According to DFT (r2SCAN), Ag replacing Pd (Ag_Pd) in SrPdSi (P213) (substitution level 1/16) has a lattice constant a of 6.537 Å, a mean distance from the doped site to its 3 nearest neighbours of 2.460 Å and a change in volume per atom of 0.442 %.

According to DFT (r2SCAN), Pt replacing Ti (Pt_Ti) in NiAs-type titanium(II) sulfide (substitution level 1/18) has a lattice constant a of 3.309 Å, a lattice constant c of 6.354 Å, a mean distance from the doped site to its 6 nearest neighbours of 2.609 Å and a change in volume per atom of 1.860 %.

At the DFT (r2SCAN) level, Sn replacing Ga (Sn_Ga) (next to 3 As and 1 P) in Ga3AlPAs3 (Pmm2) (substitution level 1/12) shows a lattice constant a of 3.993 Å, a lattice constant b of 8.024 Å, a lattice constant c of 5.664 Å, a mean distance from the doped site to its 4 nearest neighbours of 2.629 Å and a change in volume per atom of 2.418 %.

Experiment gives Fe2NiP (I-4) a = 9.04, c = 4.462 Å (rhabdite, Ni3P type, single crystal, natural meteorite crystal, X-ray diffraction). At the DFT (r2SCAN) level, schreibersite (Fe2NiP) shows a lattice constant a of 8.989 Å, a lattice constant c of 4.403 Å, a density of 7.519 g/cm³, a mean distance to the nearest neighbour of 2.255 Å and a shortest distance between two atoms of 2.207 Å.

At the r2SCAN+rVV10 level, HfZr2TaSe8 (P2/m) shows a lattice constant a of 6.413 Å, a lattice constant b of 3.694 Å and a lattice constant c of 12.40 Å.

According to DFT-PBEsol, Bi substituting for Te in HfSnS2Te2 (Imma) (1 in 8) has a lattice constant a of 8.062 Å, a lattice constant b of 7.671 Å, a lattice constant c of 11.65 Å, a mean distance from the doped site to its 3 nearest neighbours of 2.785 Å and a change in volume per atom of 11.90 %.

At the DFT (r2SCAN) level, MnCu3N (Pm-3m) shows a lattice constant a of 3.908 Å, a density of 7.223 g/cm³, a mean distance to the nearest neighbour of 2.116 Å, a mean distance from Cu to its 2 nearest neighbours of 1.954 Å and a mean distance from Mn to its 2 nearest neighbours of 2.763 Å.

According to DFT-PBEsol, Ce substituting for Ba in Ba2LaTaO6 (R-3) (25% Ce) has a lattice constant a of 6.125 Å, a lattice constant c of 14.38 Å, a mean distance from the doped site to its 3 nearest neighbours of 2.395 Å and a change in volume per atom of -1.759 %.

At the DFT (r2SCAN) level, Zn replacing Ga (Zn_Ga) in ScIrGa (Pnma) (substitution level 1/8) shows a lattice constant a of 6.389 Å, a lattice constant b of 4.234 Å, a lattice constant c of 7.518 Å, a mean distance from the doped site to its 4 nearest neighbours of 2.572 Å and a change in volume per atom of -0.060 %.

At the r2SCAN+rVV10 level, Fe replacing W (Fe_W) (site 1 of 2) in W2MoVTe8 (Pmm2) (substitution level 1/4) shows a lattice constant a of 3.548 Å, a lattice constant b of 14.03 Å, a lattice constant c of 6.188 Å, a mean distance from the doped site to its 6 nearest neighbours of 2.664 Å and a change in volume per atom of -0.351 %.

At the DFT (r2SCAN) level, TiRh2Ni (P4/mmm) shows a lattice constant a of 3.829 Å and a lattice constant c of 3.584 Å.

At the r2SCAN+D3(BJ) level, Pb replacing Bi (Pb_Bi) (site 2 of 2) in Ag2Bi2O2SSe (P4mm) (substitution level 1/8) shows a lattice constant a of 3.961 Å, a lattice constant c of 9.326 Å, a mean distance from the doped site to its 4 nearest neighbours of 2.522 Å and a change in volume per atom of 1.047 %.

According to DFT (r2SCAN), Ni replacing Rh (Ni_Rh) in W2RhCo (I4/mmm) (substitution level 1/8) has a lattice constant a of 3.785 Å, a lattice constant c of 7.644 Å, a mean distance from the doped site to its 12 nearest neighbours of 2.659 Å and a change in volume per atom of -0.700 %.

At the DFT (r2SCAN) level, Cl replacing Br (Cl_Br) in InSnVBr6 (P312) (substitution level 1/18) shows a lattice constant a of 7.075 Å, a lattice constant c of 6.954 Å, a mean distance from the doped site to its nearest neighbour of 2.417 Å and a change in volume per atom of -0.756 %.

According to DFT (r2SCAN), In2B5N7 (Cm) has a lattice constant a of 14.08 Å, a lattice constant b of 2.709 Å and a lattice constant c of 6.617 Å.

At the DFT (r2SCAN) level, BaCaCd (P21/m) shows a lattice constant a of 4.433 Å, a lattice constant b of 4.802 Å, a lattice constant c of 12.27 Å, a density of 3.747 g/cm³, a mean distance to the nearest neighbour of 3.266 Å and a mean distance from Cd to its 2 nearest neighbours of 2.971 Å.

According to DFT (r2SCAN), InSn2Br5 (Fmmm) has a lattice constant a of 11.87 Å, a lattice constant b of 11.88 Å and a lattice constant c of 14.55 Å.

According to hybrid DFT (HSE06), KYSiS4 (P21) has a lattice constant a of 6.408 Å, a lattice constant b of 6.613 Å, a lattice constant c of 8.670 Å, a density of 2.689 g/cm³, a mean distance to the nearest neighbour of 2.366 Å and a β of the conventional cell of 107.2 °.

At the DFT-PBEsol level, Pd replacing Co (Pd_Co) (site 2 of 2) in TaMoCo4Pt2 (Amm2) (substitution level 1/16) shows a lattice constant a of 4.221 Å, a lattice constant b of 5.385 Å, a lattice constant c of 9.003 Å, a mean distance from the doped site to its 12 nearest neighbours of 2.655 Å and a change in volume per atom of 1.202 %.

According to DFT (r2SCAN), Al replacing Hg (Al_Hg) in HgGa2S2Se2 (C2) (substitution level 1/5) has a lattice constant a of 7.945 Å, a lattice constant b of 10.57 Å, a lattice constant c of 5.648 Å, a mean distance from the doped site to its 4 nearest neighbours of 2.367 Å and a change in volume per atom of -0.125 %.

According to DFT (r2SCAN), AgCuHgGeSe4 (I-4) has a lattice constant a of 5.919 Å and a lattice constant c of 11.33 Å.

At the HSE06+D3 level, Bi2In3SbTe9 (Cm) shows a lattice constant a of 7.383 Å, a lattice constant b of 12.88 Å, a lattice constant c of 10.64 Å, a density of 6.897 g/cm³, a mean distance to the nearest neighbour of 2.932 Å and a β of the conventional cell of 104.7 °.

At the DFT (r2SCAN) level, Cl substituting for S (site 2 of 3) in Pb6S5Te (P-3m1) (1 in 15) shows a lattice constant a of 4.293 Å, a lattice constant c of 21.20 Å, a mean distance from the doped site to its 6 nearest neighbours of 3.167 Å and a change in volume per atom of 0.988 %.

At the DFT (r2SCAN) level, Sb substituting for P in Tl3PO4 (P63) (1 in 4) shows a lattice constant a of 8.681 Å, a lattice constant c of 5.150 Å, a mean distance from the doped site to its 4 nearest neighbours of 1.885 Å and a change in volume per atom of 4.884 %.

At the DFT (r2SCAN) level, In replacing Mg (In_Mg) (4-fold site) in Mg2Zn4S5Te (P3) (substitution level 1/6) shows a lattice constant a of 6.903 Å, a lattice constant c of 6.495 Å, a mean distance from the doped site to its 4 nearest neighbours of 2.657 Å and a change in volume per atom of 1.699 %.

According to DFT (r2SCAN), Ta replacing Sn (Ta_Sn) in IrSn (P-3m1) (substitution level 1/18) has a lattice constant a of 3.990 Å, a lattice constant c of 5.627 Å, a mean distance from the doped site to its 6 nearest neighbours of 2.627 Å and a change in volume per atom of -0.077 %.

At the r2SCAN+rVV10 level, Si replacing O (Si_O) in AgNCO (Cmcm) (12.5% Si substitution) shows a lattice constant a of 3.751 Å, a lattice constant b of 10.87 Å, a lattice constant c of 5.797 Å, a mean distance from the doped site to its nearest neighbour of 1.735 Å and a change in volume per atom of 3.264 %.

At the DFT (r2SCAN) level, AgHS (C2/m) shows a lattice constant a of 7.616 Å, a lattice constant b of 4.390 Å and a lattice constant c of 6.121 Å.

At the DFT (r2SCAN) level, C substituting for N (site 1 of 4) in ScAlN2 (C2/m) (1 in 16) shows a lattice constant a of 13.36 Å, a lattice constant b of 3.043 Å, a lattice constant c of 10.11 Å, a mean distance from the doped site to its 6 nearest neighbours of 2.161 Å and a change in volume per atom of 0.899 %.

According to DFT (r2SCAN), Nb replacing Ti (Nb_Ti) in TiV (P4/nmm) (substitution level 1/16) has a lattice constant a of 3.068 Å, a lattice constant c of 6.487 Å and a change in volume per atom of 0.091 %.

At the DFT (r2SCAN) level, Sr2Au4InSn3 (C222) shows a lattice constant a of 6.587 Å, a lattice constant b of 6.596 Å and a lattice constant c of 11.47 Å.

At the DFT (r2SCAN) level, Ni substituting for Al (site 1 of 6) in TaNb3Al12 (P2/m) (1 in 24) shows a lattice constant a of 5.059 Å, a lattice constant b of 5.412 Å, a lattice constant c of 9.173 Å, a mean distance from the doped site to its 12 nearest neighbours of 2.784 Å and a change in volume per atom of -0.510 %.